Simulation summary

When a Zn atom (bonded to 4 O at 1.95 to 2.12 Å; 2.0 Å from the defect's centre; 1.5 Å into the amorphous InGaZn4O7 from the interface) at an O vacancy (charge 0; 0.6 Å into the amorphous InGaZn4O7 from the interface) in a stack of HfO₂ on InGaZn₄O₇ (both amorphous) is calculated with HSE06 ΔSCF (remark: atoms' shifts narrowly missed their lab check; one small model of the interface), the core-level Zn 2p binding-energy shift (relative to the same atom without the defect) is -0.12 eV. When a Zn atom (neighbours O at 1.88, 1.89 and 2.02 Å; nearest metal Zn at 2.97 Å; 2.39 Å from the defect) at an O vacancy (charge +2; the missing O was bonded to 2 In and 2 Zn; nearest metals Zn at 2.4 Å, In at 2.6 Å, Zn at 2.6 Å, In at 2.7 Å and In at 3.3 Å) in amorphous In-Ga-Zn-O (In:Ga:Zn = 5:1:3) is calculated with LAK ΔSCF on r2SCAN geometries (remark: not checked against measurements; a learned potential made the glass; includes a lasting rearrangement of the glass; without the cell's charged background, about 0.2 eV higher per unit of positive charge), the core-level Zn 2p binding-energy shift (relative to its element's mean in the defect-free film) is 0.96 eV. We ran LAK ΔSCF on r2SCAN geometries on a Zn atom (neighbours O at 1.97, 1.97, 2.03 and 2.07 Å; nearest metal Ga at 2.78 Å; 2.9 Å from the defect) at interstitial H (charge +1; as a hydroxyl; nearest metals Ga at 2.5 Å, Ga at 2.5 Å, Zn at 2.9 Å, In at 3.0 Å and In at 3.9 Å) in amorphous In-Ga-Zn-O (In:Ga:Zn = 1:2:1) (remark: not checked against measurements; a learned potential made the glass; without the cell's charged background, about 0.2 eV higher per unit of positive charge) and found that its core-level Zn 2p binding-energy shift (relative to its element's mean in the defect-free film) is 0.40 eV. We ran r2SCAN ΔSCF on a Zn atom (neighbours O at 1.93, 1.94 and 2.13 Å; H at 1.68 Å; nearest metal Ga at 2.98 Å; 1.68 Å from the defect) at an O vacancy holding one H (charge +1; as H on metal; the missing O was bonded to 2 In, 1 Ga and 1 Zn; nearest metals In at 2.0 Å, Zn at 2.1 Å, In at 2.4 Å, Ga at 3.0 Å and Ga at 3.3 Å) in amorphous In-Ga-Zn oxide (In:Ga:Zn = 1:3:2) (remark: not checked against measurements; a learned potential made the glass; without the cell's charged background, about 0.2 eV higher per unit of positive charge) and found that its core-level Zn 2p binding-energy shift (relative to its element's mean in the defect-free film) is 0.37 eV. We ran r2SCAN ΔSCF on a Zn atom (neighbours O at 1.83, 1.86 and 1.91 Å; nearest metal Ga at 2.94 Å; 2.4 Å from the defect) at an O vacancy (charge +2; the missing O was bonded to 4 Zn; nearest metals Zn at 2.3 Å, Zn at 2.4 Å, Zn at 2.4 Å, Zn at 3.3 Å and Zn at 3.4 Å) in amorphous InGaZnO₄ (a-InGaZnO₄) (remark: not checked against measurements; a learned potential made the glass; without the cell's charged background, about 0.2 eV higher per unit of positive charge) and found that its core-level Zn 2p binding-energy shift (relative to its element's mean in the defect-free film) is 0.47 eV. We ran LAK ΔSCF on r2SCAN geometries on a metal with a share of the trapped electrons at an O vacancy (charge 0) in amorphous In-Ga-Zn-O (In:Ga:Zn = 1:4:1) (remark: not checked against measurements; a learned potential made the glass; some sites include a lasting rearrangement of the glass) and found that its core-level Zn 2p binding-energy shift (relative to its element's mean in the defect-free film, mean over 4 sites where that is Zn) is 0.14 eV, its core-level Zn 2p binding-energy shift (relative to its element's mean in the defect-free film, lowest of 4 sites where that is Zn) is -0.37 eV, its core-level Zn 2p binding-energy shift (relative to its element's mean in the defect-free film, highest of 4 sites where that is Zn) is 0.48 eV and its scatter (1σ) of the core-level Zn 2p binding-energy shift (over 4 sites where that is Zn) is 0.40 eV. When a Zn atom (neighbours O at 1.89 and 1.89 Å; H at 1.60 Å; nearest metal Zn at 2.81 Å; 1.6 Å from the defect) at an O vacancy holding two H (charge 0; as two H on metals; the missing O was bonded to 2 In and 2 Zn; nearest metals Zn at 1.9 Å, In at 2.2 Å, In at 2.5 Å, Zn at 2.7 Å and Zn at 3.6 Å) in amorphous ternary oxide containing indium and zinc in a mole ratio of 1 to 5 is calculated with LAK ΔSCF on r2SCAN geometries (remark: not checked against measurements; a learned potential made the glass), the core-level Zn 2p binding-energy shift (relative to its element's mean in the defect-free film) is 0.96 eV. When a Zn atom (neighbours O at 1.95, 1.96 and 2.10 Å; H at 1.64 Å; nearest metal Ga at 2.91 Å; 1.64 Å from the defect) at an O vacancy holding one H (charge +1; as H on metal; the missing O was bonded to 2 Ga and 1 Zn; nearest metals Ga at 1.6 Å, Zn at 1.9 Å, Ga at 2.1 Å, Zn at 3.4 Å and Zn at 3.7 Å) in amorphous Ga-Zn oxide (Ga:Zn = 2:1) is calculated with LAK ΔSCF on r2SCAN geometries (remark: not checked against measurements; a learned potential made the glass; without the cell's charged background, about 0.2 eV higher per unit of positive charge), the core-level Zn 2p binding-energy shift (relative to its element's mean in the defect-free film) is -0.01 eV. When a Sn_{Ga}-Zn_{Ga} pair in GaN (charge 0, atom: Zn with 4 N at 2.00 to 2.04 Å, part of the defect) is calculated with PBEsol ΔSCF on r2SCAN geometries (remark: such values missed their lab check, which had only other elements), the core-level Zn 2p binding-energy shift (relative to Zn on Ga's site at charge -1) is 0.46 eV. We ran HSE06 ΔSCF on a Zn atom (bonded to 4 O at 1.92 to 2.02 Å; 4.3 Å from the defect's centre; 5.1 Å into the amorphous InGaZn4O7 from the interface) at N on O's site with added H (charge +3; spin moment 1 μB; 5.8 Å into the amorphous InGaZn4O7 from the interface) in a stack of Al₂O₃ on InGaZn₄O₇ (both amorphous) (remark: atoms' shifts narrowly missed their lab check; one small model of the interface; the mean of any spin-split line; includes a wider rearrangement of the stack; atoms move off their sites) and found that its core-level Zn 2p binding-energy shift (relative to the mean line inside the amorphous InGaZn4O7 without the defect) is 0.76 eV. We ran HSE06 ΔSCF on r2SCAN geometries on a Zn atom (neighbours O at 1.88, 1.99 and 2.00 Å; H at 1.68 Å; nearest metal Zn at 2.80 Å; 1.68 Å from the defect) at an O vacancy with two H 4.3 Å away (charge 0; as two H on metals; the missing O was bonded to 4 In; the metals nearest to the vacant site are In at 2.2 Å, In at 2.7 Å, In at 2.7 Å, In at 2.9 Å and Zn at 3.0 Å) in amorphous ternary oxide containing indium and zinc in a mole ratio of 1 to 2 (remark: not checked against measurements; a learned potential made the glass; includes a lasting rearrangement of the glass) and found that its core-level Zn 2p binding-energy shift (relative to its element's mean in the defect-free film) is -0.04 eV. We ran HSE06 ΔSCF on r2SCAN geometries on a Zn atom (neighbours O at 1.90, 1.92 and 2.15 Å; H at 1.70 Å; nearest metal In at 2.88 Å; 1.7 Å from the defect) at an O vacancy holding one H (charge -1; as H on metal; the missing O was bonded to 3 In and 1 Zn; nearest metals Zn at 1.7 Å, In at 1.9 Å, In at 2.0 Å, In at 2.4 Å and Ga at 3.7 Å) in amorphous In-Ga-Zn oxide (In:Ga:Zn = 2:1:1) (remark: not checked against measurements; a learned potential made the glass; it may ionize in a larger cell; metals trap two of the electrons, and in HSE06 such forms are almost never as stable as charge +1; without the cell's charged background, about 0.2 eV higher per unit of positive charge) and found that its core-level Zn 2p binding-energy shift (relative to its element's mean in the defect-free film) is 0.01 eV. We ran HSE06 ΔSCF on r2SCAN geometries on a Zn atom (neighbours O at 1.93, 2.01, 2.04, 2.16 and 2.26 Å; nearest metal Zn at 2.84 Å; 2.36 Å from the defect) at interstitial H (charge +1; as a hydroxyl; nearest metals Zn at 2.4 Å, In at 2.6 Å, Zn at 2.7 Å, In at 2.7 Å and In at 2.8 Å) in amorphous ternary oxide containing indium and zinc in a mole ratio of 5 to 1 (remark: not checked against measurements; a learned potential made the glass; without the cell's charged background, about 0.2 eV higher per unit of positive charge) and found that its core-level Zn 2p binding-energy shift (relative to its element's mean in the defect-free film) is 0.36 eV. When a Zn atom (neighbours O at 1.97, 2.00 and 2.01 Å; H at 1.67 Å; nearest metal Zn at 3.29 Å; 1.67 Å from the defect) at an O vacancy holding two H (charge 0; as two H on metals; the missing O was bonded to 3 In and 1 Zn; nearest metals In at 2.1 Å, In at 2.1 Å, Zn at 2.3 Å, In at 2.5 Å and Zn at 2.9 Å) in amorphous In-Ga-Zn-O (In:Ga:Zn = 3:1:1) is calculated with LAK ΔSCF on r2SCAN geometries (remark: not checked against measurements; a learned potential made the glass), the core-level Zn 2p binding-energy shift (relative to its element's mean in the defect-free film) is -0.06 eV. We ran HSE06 ΔSCF on r2SCAN geometries on a Zn atom (neighbours O at 1.91, 1.93, 2.00 and 2.03 Å; nearest metal Ga at 2.84 Å; 2.54 Å from the defect) at an O vacancy (charge +2; the missing O was bonded to 3 Ga and 1 Zn; nearest metals Ga at 1.9 Å, Ga at 2.3 Å, Zn at 2.5 Å, Ga at 2.8 Å and Ga at 3.0 Å) in amorphous ternary oxide containing gallium and zinc in a mole ratio of 5 to 1 (remark: not checked against measurements; a learned potential made the glass; includes a lasting rearrangement of the glass; without the cell's charged background, about 0.2 eV higher per unit of positive charge) and found that its core-level Zn 2p binding-energy shift (relative to its element's mean in the defect-free film) is -0.16 eV. When a Zn atom (neighbours O at 1.89, 1.96 and 1.97 Å; H at 1.73 Å; nearest metal In at 2.98 Å; 1.73 Å from the defect) at interstitial H (charge -1; as H on metal; nearest metals Zn at 1.7 Å, In at 2.1 Å, In at 2.2 Å, In at 3.0 Å and In at 3.0 Å) in amorphous ternary oxide containing indium and zinc in a mole ratio of 2 to 1 is calculated with HSE06 ΔSCF on r2SCAN geometries (remark: not checked against measurements; a learned potential made the glass; usually not the lowest form at this charge; without the cell's charged background, about 0.2 eV higher per unit of positive charge), the core-level Zn 2p binding-energy shift (relative to its element's mean in the defect-free film) is -0.02 eV. When a Zn atom (neighbours O at 1.95, 1.95, 2.00 and 2.10 Å; nearest metal Zn at 2.86 Å; 2.65 Å from the defect) at an O vacancy (charge +2; the missing O was bonded to 2 In and 1 Zn; nearest metals In at 2.4 Å, In at 2.4 Å, Zn at 2.7 Å, Zn at 3.0 Å and Zn at 3.4 Å) in amorphous In-Zn oxide (In:Zn = 1:3) is calculated with LAK ΔSCF on r2SCAN geometries (remark: not checked against measurements; a learned potential made the glass; without the cell's charged background, about 0.2 eV higher per unit of positive charge), the core-level Zn 2p binding-energy shift (relative to its element's mean in the defect-free film) is 0.14 eV. When a Zn atom (with a share of the trapped electrons; neighbours O at 2.03, 2.06 and 2.07 Å; nearest metal Ga at 2.56 Å; 1.42 Å from the defect) at an O vacancy (charge 0; the missing O was bonded to 1 Ga and 3 Zn; nearest metals Zn at 1.4 Å, Ga at 1.6 Å, Zn at 2.4 Å, Zn at 2.6 Å and Zn at 3.3 Å) in amorphous In-Ga-Zn oxide (In:Ga:Zn = 1:3:6) is calculated with HSE06 ΔSCF on r2SCAN geometries (remark: not checked against measurements; a learned potential made the glass; includes a lasting rearrangement of the glass), the core-level Zn 2p binding-energy shift (relative to its element's mean in the defect-free film) is -0.01 eV. We ran LAK ΔSCF on r2SCAN geometries on the nearest metal to an H on metal at interstitial H (charge -1) in amorphous In-Ga-Zn-O (In:Ga:Zn = 3:1:2) (remark: not checked against measurements; a learned potential made the glass; without the cell's charged background, about 0.2 eV higher per unit of positive charge; some sites aren't minima in HSE06; some sites include a lasting rearrangement of the glass; most sites probably have a lower form) and found that its core-level Zn 2p binding-energy shift (relative to its element's mean in the defect-free film, mean over the 6 sites where it's bonded to 3 O and 1 H) is -0.01 eV and its core-level Zn 2p binding-energy shift (relative to its element's mean in the defect-free film, mean over the 7 sites where it's bonded to 4 O and 1 H) is 0.09 eV. When Hᵢ in ZnSe (charge +1, atom: Zn with 3 Se at 2.37 Å, 2.1 Å from the defect) is calculated with PBEsol ΔSCF on r2SCAN geometries (remark: such values missed their lab check, which had only other elements), the core-level Zn 2p binding-energy shift (relative to the perfect crystal) is 0.88 eV. We ran LAK ΔSCF on r2SCAN geometries on a Zn atom (with a share of the trapped electrons; neighbours O at 1.92, 2.00 and 2.16 Å; nearest metal In at 2.63 Å; 1.57 Å from the defect) at an O vacancy with one H 4.1 Å away (charge -1; as H on metal; the missing O was bonded to 2 In and 2 Zn; the metals nearest to the vacant site are Zn at 1.6 Å, In at 1.8 Å, In at 2.5 Å, In at 3.1 Å and Zn at 3.3 Å) in amorphous In-Zn oxide (In:Zn = 1:1) (remark: not checked against measurements; a learned potential made the glass; metals trap two of the electrons, and in HSE06 such forms are almost never as stable as charge +1; without the cell's charged background, about 0.2 eV higher per unit of positive charge) and found that its core-level Zn 2p binding-energy shift (relative to its element's mean in the defect-free film) is 0.14 eV. When a Zn atom (with a share of the trapped electrons; neighbours O at 2.02, 2.12 and 2.18 Å; nearest metal Ga at 2.40 Å; 1.76 Å from the defect) at an O vacancy holding one H (charge -1; as H on metal; the missing O was bonded to 2 Ga and 1 Zn; nearest metals Zn at 1.8 Å, Ga at 1.9 Å, Ga at 2.1 Å, Zn at 2.7 Å and Ga at 3.4 Å) in amorphous Ga-Zn oxide (Ga:Zn = 1:2) is calculated with HSE06 ΔSCF on r2SCAN geometries (remark: not checked against measurements; a learned potential made the glass; metals trap two of the electrons, and in HSE06 such forms are almost never as stable as charge +1; without the cell's charged background, about 0.2 eV higher per unit of positive charge), the core-level Zn 2p binding-energy shift (relative to its element's mean in the defect-free film) is 0.20 eV. We ran PBEsol ΔSCF on HSE06 geometries on a Zn atom (bonded to 3 O at 1.85 to 1.94 Å; 2.1 Å from the defect's centre; 1.5 Å into the amorphous In3GaZn2O8 from the interface) at an O vacancy (charge +2; 0.5 Å into the amorphous In3GaZn2O8 from the interface) in a stack of HfO₂ on In₃GaZn₂O₈ (both amorphous) (remark: atoms' shifts narrowly missed their lab check; one small model of the interface; includes a wider rearrangement of the stack) and found that its core-level Zn 2p binding-energy shift (relative to the mean line inside the amorphous In3GaZn2O8 without the defect) is 1.11 eV, its initial-state part of the Zn 2p shift (relative to the mean line inside the amorphous In3GaZn2O8 without the defect) is 1.35 eV and its final-state (screening) part of the Zn 2p shift (relative to the mean line inside the amorphous In3GaZn2O8 without the defect) is -0.24 eV. We ran HSE06 ΔSCF on r2SCAN geometries on a Zn atom (neighbours O at 1.84, 1.88 and 1.89 Å; nearest metal Zn at 2.94 Å; 2.34 Å from the defect) at an O vacancy (charge +2; the missing O was bonded to 1 In and 3 Zn; nearest metals Zn at 2.2 Å, In at 2.3 Å, Zn at 2.3 Å, Zn at 2.9 Å and Zn at 3.7 Å) in amorphous In-Ga-Zn oxide (In:Ga:Zn = 5:1:6) (remark: not checked against measurements; a learned potential made the glass; includes a lasting rearrangement of the glass; without the cell's charged background, about 0.2 eV higher per unit of positive charge) and found that its core-level Zn 2p binding-energy shift (relative to its element's mean in the defect-free film) is 1.01 eV.